Simulation summary

| Compound | Case | Theory | Remark | Result |
|---|---|---|---|---|
| hydroxylated α-Al2O3(0001), with 15.3 bridging OH per nm² | O atom (in C4H10AlO; bonded to C and Al; accepting an H bond from O) of the adsorbed product of the step O-AlEt2* + H2O2 → O-AlEt(OEt)* + H2O (earlier: AlEt3 monomer binds at O-H and loses Et as C2H6), coverage 0.73 per nm² | PBEsol ΔSCF on r2SCAN+rVV10 geometries | its lab check passed, but had no case like this; the product may have lower forms | O 1s core ionization energy (relative to the vacuum level of the surface with no adsorbate, calibrated using one experimental peak) 535.35 eV; ΔEB(O 1s) relative to the substrate line 1.01 eV |
| a-Ga-Zn-O (cation ratio Ga:Zn = 5:1) | Ga atom (bonded to 4 O; 1.86 Å from the defect) at an O vacancy (charge +2; the missing O was bonded to 3 Ga; nearest metals Ga at 1.9 Å, Ga at 2.8 Å, Ga at 2.9 Å, Ga at 3.1 Å and Ga at 3.6 Å) | LAK on r2SCAN geometries | such values missed their lab check; a learned potential made the glass; includes a lasting rearrangement of the glass | ⁷¹Ga quadrupole coupling C_Q (eQV_zz/h) 22.2 MHz |
| interstitial hydrogen in amorphous tin zinc oxide (Sn:Zn = 1:2) | N = 154 atoms, sample 3 | HISS + transition-state theory with r2SCAN prefactors | a learned potential made the glass; the activation energy is too high, to judge by measurements on In-Ga-Zn oxides | diffusion activation energy of the defect (charge state +1, 100–400 °C) 1.38 eV; log10 of the pre-exponential factor of the diffusion coefficient in cm²/s, q = +1, from 100 to 400 °C -1.2 |
| amorphous indium gallium zinc oxide with an atomic ratio of In:Ga:Zn = 2:3:1 | Ga atom (bonded to 5 O; 3.93 Å from the defect) (the lower in coupling of 2 such) at an O vacancy holding one H (charge +1; as H on metal; the missing O was bonded to 2 Ga and 1 Zn; nearest metals Ga at 1.7 Å, Ga at 1.7 Å, Zn at 2.6 Å, Ga at 3.5 Å and Zn at 3.5 Å) | LAK on r2SCAN geometries | such values missed their lab check; a learned potential made the glass; includes a lasting rearrangement of the glass | ⁷¹Ga quadrupole coupling C_Q (eQV_zz/h) -22.8 MHz |